[PBEsol] Au2PdPt (P2/m), ε_[100] = -0.75%, uniaxial: longest Pd bond length in the first coordination shell = 2.826 Å, average Poisson strain = 0.269 %
[PBEsol] Co8PdRu (P2/m), -3% (010) biaxial strain: longest Pd bond length in the first coordination shell = 2.589 Å, εzz (z normal to the (010) plane) = 2.334 %
[PBE] GeNi3PdSi (Pmma), at a pressure of 6 GPa: longest Pd bond length in the first coordination shell = 2.778 Å, volumetric change = -3.206 %
[PBE+D3(BJ)] palladium disulfide (Pbca), -1.6% (001) biaxial strain: longest Pd bond length in the first coordination shell = 2.328 Å, εzz (z normal to the (001) plane) = 3.374 %
[PBE] Ge2Ni3PdSi2 (Pm), -0.75% (010) biaxial strain: longest Pd bond length in the first coordination shell = 2.890 Å, εzz (z normal to the (010) plane) = 0.911 %
[PBEsol] orthorhombic palladium monogermanide, +1% (010) biaxial strain: longest Pd bond length in the first coordination shell = 2.981 Å, εzz (z normal to the (010) plane) = -1.666 %
[r2SCAN] PdAuSn8 (C222), -0.75% biaxial strain in the (001) plane: longest Pd bond length in the first coordination shell = 2.811 Å, εzz (z normal to the (001) plane) = 0.558 %
[PBE] PdNi3GeSi3 (Pm), at 4 GPa: longest Pd bond length in the first coordination shell = 2.783 Å, volumetric change = -2.454 %
[LDA] PdPtSi2 (Pmn21), -2% (001) biaxial strain: longest Pd bond length in the first coordination shell = 2.889 Å, εzz (z normal to the (001) plane) = 2.113 %
[r2SCAN] Ag3H4LiPd2 (Amm2), ε_[100] = +2%, uniaxial: longest Pd bond length in the first coordination shell = 1.700 Å
[PBE] CoNi3Pd2 (Amm2), -1.2% (001) biaxial strain: longest Pd bond length in the first coordination shell = 2.677 Å, εzz (z normal to the (001) plane) = 1.622 %
[PBEsol] Pt3PdSi4 (Pm), -2% biaxial strain in the (010) plane: longest Pd bond length in the first coordination shell = 2.869 Å, εzz (z normal to the (010) plane) = 2.555 %